First-principles data

| Crystal | Symmetry | System | Theory | Computed direct gap Eg,dir [eV] |
|---|---|---|---|---|
| ZnSiN2 (zinc silicon nitride) | R3m | +2.4% biaxial strain parallel to (0001) | PBE0@PBE | 2.640 |